{"formula": "SiO2(101) (α-cristobalite, 4.9 single silanols/nm²)", "case": "band of the O-H stretch of weakly hydrogen-bonded OH bonded to Hf and Si (one mode per cell) at the reacting site after the step O-HfBr3* + NH3 → O-HfBr2(NH2)* + HBr (earlier: HfBr4 binds at O-H and loses Br as HBr), simulation cell of 1.6 nm²", "xc": "rev-vdW-DF2", "remark": "the product may have lower forms", "mean length of the stretching bonds [Å]": 0.981}